Computed values

Crystal & Symmetry & System & Method & Computed VBM–CBM gap [eV] \\
\hline
magnesium lutetium aluminum oxide MgLuAlO$_4$ & R3m, no. 160 & (11-20) surface plane, 8.4-Å-thick slab & optB88-vdW & 3.46 \\